First-principles data

Task: estimate the GGA-PBEsol result for hcp Gd (P63/mmc).
Answer: density 8.328 g cm⁻³, ⟨dNN⟩ 3.516 Å, cell length a 3.564 Å, cell length c 5.702 Å and average of the 12 shortest interatomic distances from the Gd site 3.540 Å
Experiment gives it a density of 7.9 g/cm³ (hcp) and a = 3.64, c = 5.78 Å (hcp, 298 K).

Q: What does DFT-LDA give for Ti5C4 (I4/m) (on the lattice of Ti5N4)?
A: The theoretical electronic band gap is 0.00 eV.